Calculated properties

Mo5Sn (Cmmm, no. 65) / r2SCAN meta-GGA / intrinsic resistivity at 300 K: 38.5 μΩ-cm
WRu3Cu2 (P4/mmm, no. 123) / PBEsol+DMFT / maximum long-time d-shell magnetic moment in the paramagnetic phase: 0.479 μ_B / max. instantaneous d moment: 1.610 μ_B / quasi-particle mass in units of the bare band mass: 1.307
HfRhP (F-43m, no. 216) / PBEsol+DMFT / computed band gap: 0.96 eV
RhPtNi2Ge2 (P4mm, no. 99) / HSE12s / computed band gap: 0.00 eV
Bi4Al3GaO12 (P-1) / DFT (PBEsol) / S-wave velocity of the polycrystalline material: 3.231 km s⁻¹ / ΘD (elastic): 481.7 K
CuPN2 (I-42d) / DFT-LDA / computed direct band gap: 2.095 eV
BaMg2As2 (I4/mmm, no. 139) / PET-OMAD-S (machine-learned potential) (remark: without LO-TO splitting) / highest optical phonon frequency at Γ: 298 cm^-1
cubic BP / HSE06 hybrid DFT / computed band gap: 1.97 eV; vs experiment: band gap 2.0 eV (zinc blende)